Simulation summary

Q: What does PBEsol + Boltzmann transport with a constant relaxation time give for hexagonal Hf5 Si3 (space group P63/mcm, No. 193) (r2SCAN-optimized geometry) (remark: the same calculation in r2SCAN missed its lab check on Hall coefficients for a constant mean free path; the mean Hall coefficient's sign depends on the scattering that is assumed)?
A: The weak-field ordinary Hall coefficient at 295 K with the magnetic field along the a axis is -0.769 ×10⁻¹⁰ m³/C, the ordinary weak-field Hall coefficient at 295 K with the field along the c axis (negative for electron-like carriers) is 6.43 ×10⁻¹⁰ m³/C and the ordinary Hall coefficient R0 in the weak-field limit at 295 K, averaged over directions (negative for electron-like carriers) is 1.63 ×10⁻¹⁰ m³/C.

Task: estimate the r2SCAN + spin-orbit coupling + Boltzmann transport with a constant mean free path result for CsCl-type LaAg (r2SCAN-optimized geometry) (remark: the same calculation in r2SCAN missed its lab check; the lattice has imaginary phonons at 295 K in one or more functionals).
Answer: initial slope dρ_H/dB of the ordinary Hall resistivity at 295 K (negative if electron-like) 1.41 ×10⁻¹⁰ m³/C

Q: What does LAK + Boltzmann transport with a constant mean free path give for Hf2SnC MAX phase (space group P63/mmc) (r2SCAN structure) (remark: the same calculation in r2SCAN missed its lab check)?
A: The weak-field ordinary Hall coefficient at 295 K with the magnetic field along the a axis is -1.21 ×10⁻¹⁰ m³/C, the ordinary weak-field Hall coefficient at 295 K with the field along the c axis (negative for electron-like carriers) is -1.30 ×10⁻¹⁰ m³/C and the ordinary Hall coefficient R0 in the weak-field limit at 295 K, averaged over directions (negative for electron-like carriers) is -1.24 ×10⁻¹⁰ m³/C.

Task: estimate the r2SCAN + spin-orbit coupling + Boltzmann transport with a constant mean free path result for cubic Ag8 Ca3 (space group Im-3m, No. 229) (r2SCAN-optimized geometry) (remark: the same calculation in r2SCAN missed its lab check).
Answer: initial slope dρ_H/dB of the ordinary Hall resistivity at 295 K (negative if electron-like) -3.94 ×10⁻¹⁰ m³/C

Task: estimate the r2SCAN + spin-orbit coupling + Boltzmann transport with a constant mean free path result for orthorhombic Pd1 Y1 Zn1 (space group Pnma, No. 62) (geometry optimized at the r²SCAN level, axis convention b < a < c) (remark: the same calculation in r2SCAN missed its lab check; so anisotropic that a polycrystal's value can lie far from the mean).
Answer: weak-field ordinary Hall coefficient at 295 K with the magnetic field along the a axis 2.12 ×10⁻¹⁰ m³/C, ordinary low-field Hall coefficient RH for B ∥ b at 295 K (negative for electrons) 1.96 ×10⁻¹⁰ m³/C, ordinary weak-field Hall coefficient at 295 K with the field along the c axis (negative for electron-like carriers) 2.56 ×10⁻¹⁰ m³/C and ordinary Hall coefficient R0 in the weak-field limit at 295 K, averaged over directions (negative for electron-like carriers) 2.21 ×10⁻¹⁰ m³/C

Task: estimate the PBEsol + Boltzmann transport with a constant mean free path result for orthorhombic Pt1 Si1 Y1 (space group Pnma, No. 62) (geometry optimized at the r²SCAN level, axis convention b < a < c) (remark: the same calculation in r2SCAN missed its lab check; a component's sign depends on the scattering that is assumed; so anisotropic that a polycrystal's value can lie far from the mean).
Answer: weak-field ordinary Hall coefficient at 295 K with the magnetic field along the a axis 4.71 ×10⁻¹⁰ m³/C, ordinary low-field Hall coefficient RH for B ∥ b at 295 K (negative for electrons) -1.68 ×10⁻¹⁰ m³/C, ordinary weak-field Hall coefficient at 295 K with the field along the c axis (negative for electron-like carriers) 2.83 ×10⁻¹⁰ m³/C and ordinary Hall coefficient R0 in the weak-field limit at 295 K, averaged over directions (negative for electron-like carriers) 1.95 ×10⁻¹⁰ m³/C

Q: What does HSE06 + Boltzmann transport with a constant mean free path give for hcp Ca (r2SCAN-optimized geometry) (remark: the same calculation in r2SCAN missed its lab check; the mean Hall coefficient's sign depends on the scattering that is assumed)?
A: The weak-field ordinary Hall coefficient at 295 K with the magnetic field along the a axis is -0.738 ×10⁻¹⁰ m³/C, the ordinary weak-field Hall coefficient at 295 K with the field along the c axis (negative for electron-like carriers) is -0.803 ×10⁻¹⁰ m³/C and the ordinary Hall coefficient R0 in the weak-field limit at 295 K, averaged over directions (negative for electron-like carriers) is -0.760 ×10⁻¹⁰ m³/C.

Q: What does HSE06 + Boltzmann transport with a constant relaxation time give for ZrCuGe (space group Pnma) (r2SCAN structure, axes b < a < c) (remark: the same calculation in r2SCAN missed its lab check on Hall coefficients for a constant mean free path)?
A: The weak-field ordinary Hall coefficient at 295 K with the magnetic field along the a axis is 5.11 ×10⁻¹⁰ m³/C, the ordinary low-field Hall coefficient RH for B ∥ b at 295 K (negative for electrons) is 4.08 ×10⁻¹⁰ m³/C, the ordinary weak-field Hall coefficient at 295 K with the field along the c axis (negative for electron-like carriers) is 3.27 ×10⁻¹⁰ m³/C and the ordinary Hall coefficient R0 in the weak-field limit at 295 K, averaged over directions (negative for electron-like carriers) is 4.15 ×10⁻¹⁰ m³/C.

Task: estimate the HSE06 + Boltzmann transport with a constant mean free path result for orthorhombic In2 Pd1 Sr1 (space group Cmcm, No. 63) (r2SCAN-optimized geometry with lattice parameters a < c < b) (remark: the same calculation in r2SCAN missed its lab check).
Answer: weak-field ordinary Hall coefficient at 295 K with the magnetic field along the a axis -4.02 ×10⁻¹⁰ m³/C, ordinary low-field Hall coefficient RH for B ∥ b at 295 K (negative for electrons) 5.75 ×10⁻¹⁰ m³/C, ordinary weak-field Hall coefficient at 295 K with the field along the c axis (negative for electron-like carriers) 2.03 ×10⁻¹⁰ m³/C and ordinary Hall coefficient R0 in the weak-field limit at 295 K, averaged over directions (negative for electron-like carriers) 1.25 ×10⁻¹⁰ m³/C

Task: estimate the HSE06 + Boltzmann transport with a constant relaxation time result for orthorhombic La1 Rh1 Zn1 (space group Pnma, No. 62) (geometry optimized at the r²SCAN level, axis convention b < a < c) (remark: the same calculation in r2SCAN missed its lab check on Hall coefficients for a constant mean free path; a component's sign depends on the scattering that is assumed; so anisotropic that a polycrystal's value can lie far from the mean).
Answer: weak-field ordinary Hall coefficient at 295 K with the magnetic field along the a axis -6.60 ×10⁻¹⁰ m³/C, ordinary low-field Hall coefficient RH for B ∥ b at 295 K (negative for electrons) -5.22 ×10⁻¹⁰ m³/C, ordinary weak-field Hall coefficient at 295 K with the field along the c axis (negative for electron-like carriers) -0.546 ×10⁻¹⁰ m³/C and ordinary Hall coefficient R0 in the weak-field limit at 295 K, averaged over directions (negative for electron-like carriers) -4.12 ×10⁻¹⁰ m³/C

Q: What does HSE06 + Boltzmann transport with a constant mean free path give for tetragonal Al2 Pd5 Y1 (space group I4/mmm, No. 139) (r2SCAN-optimized geometry) (remark: the same calculation in r2SCAN missed its lab check; the mean Hall coefficient's sign depends on the scattering that is assumed; so anisotropic that a polycrystal's value can lie far from the mean)?
A: The weak-field ordinary Hall coefficient at 295 K with the magnetic field along the a axis is -0.181 ×10⁻¹⁰ m³/C, the ordinary weak-field Hall coefficient at 295 K with the field along the c axis (negative for electron-like carriers) is 2.22 ×10⁻¹⁰ m³/C and the ordinary Hall coefficient R0 in the weak-field limit at 295 K, averaged over directions (negative for electron-like carriers) is 0.620 ×10⁻¹⁰ m³/C.

Task: estimate the PBEsol + Boltzmann transport with a constant relaxation time result for CrB-type HfPt (r2SCAN-optimized geometry with lattice parameters a < c < b) (remark: the same calculation in r2SCAN missed its lab check on Hall coefficients for a constant mean free path; the lattice has imaginary phonons at 295 K in one or more functionals).
Answer: weak-field ordinary Hall coefficient at 295 K with the magnetic field along the a axis -6.41 ×10⁻¹⁰ m³/C, ordinary low-field Hall coefficient RH for B ∥ b at 295 K (negative for electrons) -2.15 ×10⁻¹⁰ m³/C, ordinary weak-field Hall coefficient at 295 K with the field along the c axis (negative for electron-like carriers) -2.44 ×10⁻¹⁰ m³/C and ordinary Hall coefficient R0 in the weak-field limit at 295 K, averaged over directions (negative for electron-like carriers) -3.67 ×10⁻¹⁰ m³/C

Task: estimate the LAK + Boltzmann transport with a constant relaxation time result for 1212-type TlSr2CaCu2O7 (r2SCAN-optimized geometry) (remark: the same calculation in r2SCAN missed its lab check on Hall coefficients for a constant mean free path; a component's sign depends on the scattering that is assumed; so anisotropic that a polycrystal's value can lie far from the mean; numerically unsure, as it hardly conducts in one direction).
Answer: weak-field ordinary Hall coefficient at 295 K with the magnetic field along the a axis -22.0 ×10⁻¹⁰ m³/C, ordinary weak-field Hall coefficient at 295 K with the field along the c axis (negative for electron-like carriers) 2.78 ×10⁻¹⁰ m³/C and ordinary Hall coefficient R0 in the weak-field limit at 295 K, averaged over directions (negative for electron-like carriers) -13.8 ×10⁻¹⁰ m³/C

Task: estimate the LAK + Boltzmann transport with a constant relaxation time result for tetragonal Ba1 Cd11 (space group I41/amd, No. 141) (r2SCAN-optimized geometry) (remark: the same calculation in r2SCAN missed its lab check on Hall coefficients for a constant mean free path; the mean Hall coefficient's sign depends on the scattering that is assumed).
Answer: weak-field ordinary Hall coefficient at 295 K with the magnetic field along the a axis -2.26 ×10⁻¹⁰ m³/C, ordinary weak-field Hall coefficient at 295 K with the field along the c axis (negative for electron-like carriers) -3.87 ×10⁻¹⁰ m³/C and ordinary Hall coefficient R0 in the weak-field limit at 295 K, averaged over directions (negative for electron-like carriers) -2.80 ×10⁻¹⁰ m³/C

Q: What does PBEsol + Boltzmann transport with a constant mean free path give for orthorhombic Ba1 In4 Ir1 (space group Pmma, No. 51) (r²SCAN geometry, b < c < a setting) (remark: the same calculation in r2SCAN missed its lab check)?
A: The weak-field ordinary Hall coefficient at 295 K with the magnetic field along the a axis is 8.90 ×10⁻¹⁰ m³/C, the ordinary low-field Hall coefficient RH for B ∥ b at 295 K (negative for electrons) is 15.8 ×10⁻¹⁰ m³/C, the ordinary weak-field Hall coefficient at 295 K with the field along the c axis (negative for electron-like carriers) is 9.67 ×10⁻¹⁰ m³/C and the ordinary Hall coefficient R0 in the weak-field limit at 295 K, averaged over directions (negative for electron-like carriers) is 11.5 ×10⁻¹⁰ m³/C.

Q: What does HSE06 + Boltzmann transport with a constant mean free path give for Sr3Tl5 (space group Cmcm) (r2SCAN structure, axes b < a < c) (remark: the same calculation in r2SCAN missed its lab check; a component's sign depends on the scattering that is assumed)?
A: The weak-field ordinary Hall coefficient at 295 K with the magnetic field along the a axis is -3.01 ×10⁻¹⁰ m³/C, the ordinary low-field Hall coefficient RH for B ∥ b at 295 K (negative for electrons) is -6.43 ×10⁻¹⁰ m³/C, the ordinary weak-field Hall coefficient at 295 K with the field along the c axis (negative for electron-like carriers) is 0.865 ×10⁻¹⁰ m³/C and the ordinary Hall coefficient R0 in the weak-field limit at 295 K, averaged over directions (negative for electron-like carriers) is -2.86 ×10⁻¹⁰ m³/C.

Task: estimate the r2SCAN + Boltzmann transport with a constant relaxation time result for MgZn2-type CaCd2 (r2SCAN-optimized geometry) (remark: this method missed its lab check on Hall coefficients for a constant mean free path).
Answer: weak-field ordinary Hall coefficient at 295 K with the magnetic field along the a axis 8.32 ×10⁻¹⁰ m³/C, ordinary weak-field Hall coefficient at 295 K with the field along the c axis (negative for electron-like carriers) 2.79 ×10⁻¹⁰ m³/C and ordinary Hall coefficient R0 in the weak-field limit at 295 K, averaged over directions (negative for electron-like carriers) 6.47 ×10⁻¹⁰ m³/C

Q: What does r2SCAN + Boltzmann transport with a constant relaxation time give for ZrTi2Ga4 (space group I4/mmm) (r2SCAN structure) (remark: this method missed its lab check on Hall coefficients for a constant mean free path; so anisotropic that a polycrystal's value can lie far from the mean)?
A: The weak-field ordinary Hall coefficient at 295 K with the magnetic field along the a axis is 3.13 ×10⁻¹⁰ m³/C, the ordinary weak-field Hall coefficient at 295 K with the field along the c axis (negative for electron-like carriers) is 4.16 ×10⁻¹⁰ m³/C and the ordinary Hall coefficient R0 in the weak-field limit at 295 K, averaged over directions (negative for electron-like carriers) is 3.47 ×10⁻¹⁰ m³/C.

Task: estimate the RPBE + Boltzmann transport with electron-phonon scattering result for cubic Rh3 Sc1 (space group Pm-3m, No. 221) (remark: the same calculation in r2SCAN missed its lab check on Hall coefficients for a constant mean free path).
Answer: initial slope dρ_H/dB of the ordinary Hall resistivity at 295 K (negative if electron-like) 2.23 ×10⁻¹⁰ m³/C and phonon-limited μH(295 K) 14 cm²/Vs

Task: estimate the PBEsol + Boltzmann transport with a constant relaxation time result for Mg2Ni3Si Laves phase (r2SCAN-optimized geometry) (remark: the same calculation in r2SCAN missed its lab check on Hall coefficients for a constant mean free path; a component's sign depends on the scattering that is assumed; so anisotropic that a polycrystal's value can lie far from the mean).
Answer: weak-field ordinary Hall coefficient at 295 K with the magnetic field along the a axis -0.899 ×10⁻¹⁰ m³/C, ordinary weak-field Hall coefficient at 295 K with the field along the c axis (negative for electron-like carriers) 1.78 ×10⁻¹⁰ m³/C and ordinary Hall coefficient R0 in the weak-field limit at 295 K, averaged over directions (negative for electron-like carriers) -0.007 ×10⁻¹⁰ m³/C

Q: What does HSE06 + Boltzmann transport with a constant mean free path give for cubic In3 Mg1 (space group Pm-3m, No. 221) (r2SCAN-optimized geometry) (remark: the same calculation in r2SCAN missed its lab check; the mean Hall coefficient's sign depends on the scattering that is assumed)?
A: The initial slope dρ_H/dB of the ordinary Hall resistivity at 295 K (negative if electron-like) is 0.354 ×10⁻¹⁰ m³/C.

Task: estimate the HSE06 + Boltzmann transport with a constant mean free path result for HfSiTe (space group P4/nmm) (r2SCAN structure) (remark: the same calculation in r2SCAN missed its lab check; without dispersion, so weakly bound layers or chains may lie too far apart; so anisotropic that a polycrystal's value can lie far from the mean).
Answer: weak-field ordinary Hall coefficient at 295 K with the magnetic field along the a axis -9.90 ×10⁻¹⁰ m³/C, ordinary weak-field Hall coefficient at 295 K with the field along the c axis (negative for electron-like carriers) 0.566 ×10⁻¹⁰ m³/C and ordinary Hall coefficient R0 in the weak-field limit at 295 K, averaged over directions (negative for electron-like carriers) -6.41 ×10⁻¹⁰ m³/C

Task: estimate the r2SCAN + Boltzmann transport with a constant relaxation time result for cubic Hg (space group Im-3m, No. 229) (r2SCAN-optimized geometry) (remark: this method missed its lab check on Hall coefficients for a constant mean free path; the lattice has imaginary phonons at 295 K in one or more functionals).
Answer: initial slope dρ_H/dB of the ordinary Hall resistivity at 295 K (negative if electron-like) -6.08 ×10⁻¹⁰ m³/C

Q: What does HSE06 + Boltzmann transport with a constant relaxation time give for tetragonal As2 Ba1 Cu2 (space group I4/mmm, No. 139) (r2SCAN-optimized geometry) (remark: the same calculation in r2SCAN missed its lab check on Hall coefficients for a constant mean free path)?
A: The weak-field ordinary Hall coefficient at 295 K with the magnetic field along the a axis is 3.24 ×10⁻¹⁰ m³/C, the ordinary weak-field Hall coefficient at 295 K with the field along the c axis (negative for electron-like carriers) is 1.36 ×10⁻¹⁰ m³/C and the ordinary Hall coefficient R0 in the weak-field limit at 295 K, averaged over directions (negative for electron-like carriers) is 2.62 ×10⁻¹⁰ m³/C.

Task: estimate the LAK + Boltzmann transport with a constant mean free path result for hexagonal Hf5 Ni1 Sn3 (space group P63/mcm, No. 193) (r2SCAN-optimized geometry) (remark: the same calculation in r2SCAN missed its lab check; a component's sign depends on the scattering that is assumed; so anisotropic that a polycrystal's value can lie far from the mean).
Answer: weak-field ordinary Hall coefficient at 295 K with the magnetic field along the a axis -0.856 ×10⁻¹⁰ m³/C, ordinary weak-field Hall coefficient at 295 K with the field along the c axis (negative for electron-like carriers) -0.335 ×10⁻¹⁰ m³/C and ordinary Hall coefficient R0 in the weak-field limit at 295 K, averaged over directions (negative for electron-like carriers) -0.682 ×10⁻¹⁰ m³/C

Q: What does r2SCAN + Boltzmann transport with a constant mean free path give for orthorhombic Ga3 Hf2 (space group Fdd2, No. 43) (r2SCAN-optimized geometry with lattice parameters c < a < b) (remark: this method missed its lab check)?
A: The weak-field ordinary Hall coefficient at 295 K with the magnetic field along the a axis is 3.23 ×10⁻¹⁰ m³/C, the ordinary low-field Hall coefficient RH for B ∥ b at 295 K (negative for electrons) is 0.882 ×10⁻¹⁰ m³/C, the ordinary weak-field Hall coefficient at 295 K with the field along the c axis (negative for electron-like carriers) is 8.73 ×10⁻¹⁰ m³/C and the ordinary Hall coefficient R0 in the weak-field limit at 295 K, averaged over directions (negative for electron-like carriers) is 4.28 ×10⁻¹⁰ m³/C.

Q: What does r2SCAN + Boltzmann transport with a constant mean free path give for beta-PdCu (r2SCAN-optimized geometry) (remark: this method missed its lab check; the mean Hall coefficient's sign depends on the scattering that is assumed)?
A: The initial slope dρ_H/dB of the ordinary Hall resistivity at 295 K (negative if electron-like) is 1.40 ×10⁻¹⁰ m³/C.

Q: What does r2SCAN + Boltzmann transport with a constant relaxation time give for HfCoAs (space group Pnma) (r2SCAN structure, axes b < a < c) (remark: this method missed its lab check on Hall coefficients for a constant mean free path; its Fermi surface is small, so slight doping could change this greatly)?
A: The weak-field ordinary Hall coefficient at 295 K with the magnetic field along the a axis is -288 ×10⁻¹⁰ m³/C, the ordinary low-field Hall coefficient RH for B ∥ b at 295 K (negative for electrons) is -14.8 ×10⁻¹⁰ m³/C, the ordinary weak-field Hall coefficient at 295 K with the field along the c axis (negative for electron-like carriers) is 190 ×10⁻¹⁰ m³/C and the ordinary Hall coefficient R0 in the weak-field limit at 295 K, averaged over directions (negative for electron-like carriers) is -37.4 ×10⁻¹⁰ m³/C.

Task: estimate the PBEsol + Boltzmann transport with a constant mean free path result for YRh3 (space group P63/mmc) (r2SCAN structure) (remark: the same calculation in r2SCAN missed its lab check).
Answer: weak-field ordinary Hall coefficient at 295 K with the magnetic field along the a axis -1.42 ×10⁻¹⁰ m³/C, ordinary weak-field Hall coefficient at 295 K with the field along the c axis (negative for electron-like carriers) 2.68 ×10⁻¹⁰ m³/C and ordinary Hall coefficient R0 in the weak-field limit at 295 K, averaged over directions (negative for electron-like carriers) -0.053 ×10⁻¹⁰ m³/C

Q: What does r2SCAN + Boltzmann transport with a constant relaxation time give for orthorhombic Ga1 Ni1 Y1 (space group Pnma, No. 62) (geometry optimized at the r²SCAN level, axis convention b < a < c) (remark: this method missed its lab check on Hall coefficients for a constant mean free path; a component's sign depends on the scattering that is assumed)?
A: The weak-field ordinary Hall coefficient at 295 K with the magnetic field along the a axis is -0.971 ×10⁻¹⁰ m³/C, the ordinary low-field Hall coefficient RH for B ∥ b at 295 K (negative for electrons) is -5.78 ×10⁻¹⁰ m³/C, the ordinary weak-field Hall coefficient at 295 K with the field along the c axis (negative for electron-like carriers) is 0.521 ×10⁻¹⁰ m³/C and the ordinary Hall coefficient R0 in the weak-field limit at 295 K, averaged over directions (negative for electron-like carriers) is -2.08 ×10⁻¹⁰ m³/C.

Task: estimate the PBEsol + Boltzmann transport with a constant relaxation time result for orthorhombic La1 Te2 (space group Pma2, No. 28) (geometry optimized at the r²SCAN level, axis convention b < a < c) (remark: the same calculation in r2SCAN missed its lab check on Hall coefficients for a constant mean free path; without dispersion, so weakly bound layers or chains may lie too far apart; so anisotropic that a polycrystal's value can lie far from the mean).
Answer: weak-field ordinary Hall coefficient at 295 K with the magnetic field along the a axis -129 ×10⁻¹⁰ m³/C, ordinary low-field Hall coefficient RH for B ∥ b at 295 K (negative for electrons) -65.3 ×10⁻¹⁰ m³/C, ordinary weak-field Hall coefficient at 295 K with the field along the c axis (negative for electron-like carriers) 15.8 ×10⁻¹⁰ m³/C and ordinary Hall coefficient R0 in the weak-field limit at 295 K, averaged over directions (negative for electron-like carriers) -59.5 ×10⁻¹⁰ m³/C

Q: What does r2SCAN + Boltzmann transport with a constant mean free path give for B13C2 (space group R-3m) (r2SCAN structure) (remark: this method missed its lab check)?
A: The weak-field ordinary Hall coefficient at 295 K with the magnetic field along the a axis is 1.10 ×10⁻¹⁰ m³/C, the ordinary weak-field Hall coefficient at 295 K with the field along the c axis (negative for electron-like carriers) is 1.85 ×10⁻¹⁰ m³/C and the ordinary Hall coefficient R0 in the weak-field limit at 295 K, averaged over directions (negative for electron-like carriers) is 1.35 ×10⁻¹⁰ m³/C.